DFT results

monoclinic Ga8Al3 (C2/m) / HSE06 / DOS near EF (about ±0.4 eV): 0.358 states/eV per atom
(100)-oriented orthorhombic FeCo5Ni12 surface (Cmmm), t_film = 10.4 Å / HSE12 / theoretical band-gap energy: 0.0 eV
orthorhombic ZnCrAlS4 (Imma), Ga_Al center, 1 out of 4 / HISS / theoretical largest energy gap near the Fermi level: 2.706 eV / theoretical E_gap (HOMO-LUMO): 2.706 eV / cell spin magnetic moment: 12 μ_B / maximum spin magnetic moment on a single atom: 2.972 μ_B
SrAu2Cu (R-3m), (10-10) surface, 5.1 Å film / PBEsol / surface energy per unit area: 1.0 J m⁻²
monoclinic Ga6Al2N5P3 (Pm), Ge_P center (site 1 of 3), 1 out of 6 / WC (remark: doubtful: it includes the strain energy of another functional's geometry) / ΔE_sub: 1.4 eV
hexagonal TiMo7N8 (P-6m2), Sb_Mo center (site 3 of 4), 14.3% Sb substitution / HSE06 / DOS near EF (about ±0.4 eV): 0.259 states/eV per atom
tetragonal Sc2PdCu2 (P4/mbm) / r2SCAN / cell parameter a: 6.896 angstrom / c: 3.478 angstrom / ρ_calc: 6.494 g cm⁻³ / avg. NN distance rNN: 2.548 angstrom / shortest interatomic contact: 2.395 angstrom
ZrPdAg (P63/mmc) / rev-vdW-DF2 / DOS near EF (about ±0.2 eV): 0.688 states/eV per atom
monoclinic europium orthoniobate, Ti_Eu center, 1 out of 4 / HISS / cell spin magnetic moment: 19 μ_B / maximum spin magnetic moment on a single atom: 5.966 μ_B
(001)-oriented monoclinic TiSnS4 surface (P2_1/c), t_film = 12.2 Å / PET-OMAD-S (machine-learned potential) / surface energy per unit area: -0.2 J m⁻²
PtNiZn3 (C2/c), (110) surface, 8.2 Å film / r2SCAN+rVV10 / work function φ: 4.6 eV
rhombohedral TiCl2 (titanium dichloride) (R3m), freestanding sheet, 3-layer-thick film / rVV10 / effective mass of electrons: 1.47 mₑ
tetragonal Ta2Se (P4/nmm), Ir_Ta center (13-fold site), 1 out of 16 / vdW-DF2 / DOS near EF (about ±0.4 eV): 0.590 states/eV per atom
D019 titanium trialuminide, Al_Ti× center, calculated in a cell of 48 atoms / LDA / DOS near EF (about ±0.4 eV): 0.541 states/eV per atom
(110)-oriented orthorhombic UAu2Al2 surface (Cmme), t_film = 4.3 Å / r2SCAN (remark: not the ground state) / DOS near EF (about ±0.2 eV): 0.763 states/eV per atom / spin polarization near EF: 11.55 % / maximum spin magnetic moment on a single atom: 2.823 μ_B
In4Ga4PSb7 (Pm), Si substituting for Ga (site 1 of 4), 1 in 8 / PBEsol (remark: doubtful) / ΔE_sub: 1.1 eV
trigonal RaCd2Sb2 (P-3m1) / PET-MAD-S 1.6 (machine-learned potential) / minimum optical phonon frequency ω_min at the Γ point (imaginary modes negative): 43.11 1/cm
tetragonal TaW4 (I4/m) / WC / DOS near EF (about ±0.4 eV): 0.390 states/eV per atom
HfSnS3Se (Imm2) / HSE06 / theoretical band-gap energy: 0.9 eV
tetragonal BaAu2Ga2 (P4/nmm), v_Ga× center (5-fold site), supercell size: 40 atoms, reference: pure elements / r2SCAN+SOC (remark: doubtful: it includes the strain energy of another functional's geometry) / E_f: 1.0 eV
(100)-oriented monoclinic V3Co7 surface (C2/m), t_film = 12.4 Å / EV93 (remark: doubtful) / work function φ: 3.4 eV
In5AsSb4 (Cm), neutral Sb vacancy (site 2 of 4), 30-atom cell, from the pure elements / r2SCAN (remark: doubtful) / E_f: 2.5 eV
PtIn2 (Fm-3m), Mn substituting for Pt, 1 in 8 / PBEsol / DOS near EF (about ±0.4 eV): 0.432 states/eV per atom / spin polarization near EF: -8.60 % / cell spin magnetic moment: 3.014 μ_B / maximum spin magnetic moment on a single atom: 3.118 μ_B
monoclinic ZnMoO4 (zinc molybdate) (P2_1/c), (010) surface plane, t_film = 10.2 Å / HSE06 / electron affinity (EA): 3.4 eV
RbNa2TaSe4 (I-42m), (100) surface, 7.5 Å film / HSE06 / ionization potential (IP): 6.3 eV
(11-20)-oriented trigonal CsAgSnCl6 surface (P312), t_film = 10.2 Å / HSE06 / theoretical band-gap energy: 2.7 eV
SiSn (I213), (001) surface, 7.1 Å film, hydrogen-capped / HSEsol / theoretical minimum direct band gap: 0.887 eV
tetragonal MgC2 (magnesium acetylide) (P4_2/mnm), Se_C center, 1 out of 32 / GW (G0W0@r2SCAN) / theoretical E_gap (HOMO-LUMO): 1.784 eV
Y5GaAl4 (P4/mmm), (110) surface, 5.0 Å film / HSE06 (remark: doubtful: it includes the strain energy of another functional's geometry) / surface energy per unit area: 1.1 J m⁻²
Ta2AuAl, (110)-cut slab, approximately 8 Å thick, with In on the outermost Al sites / PBEsol / DOS near EF (about ±0.2 eV): 0.728 states/eV per atom
(100)-oriented tetragonal LaSc2Al2 surface (P4/mbm), t_film = 4.3 Å / HISS+SOC (remark: doubtful: it includes the strain energy of another functional's geometry) / surface energy per unit area: 1.4 J m⁻²
Sr3Al2O6 (I4/mmm), (101) surface, 7.4 Å film / r2SCAN / ionization potential (IP): 4.7 eV